formula & system & method & remark & segregation energy at the most stable site, relative to a substitutional site in bulk NiSi$_{2}$ (negative = favorable segregation) [eV] \\
\hline
Si on the Ni sublattice at the Σ3 (111)[1$\bar{1}$0] symmetric tilt GB of CaF2-type NiSi$_{2}$ & one antisite atom per 0.88 nm² & DFT (r2SCAN) & not checked against measurements & -0.99 \\